DFT-r2SCAN run on triclinic Ba10Cu5O17(001) surface (P-1, no. 2), outermost layer O, subsurface Ba (out of BaO) and Cu finished: vacuum work function = 2.79 eV
DFT-HSE06 run on zinc-blende ZnS (F-43m, no. 216), Zn vacancy complexed with an interstitial H atom (V(Zn)–H(i)) (remark: the host may rearrange around v_Zn–H_i(+1)) finished: M_tot (q = +1) = 0 μB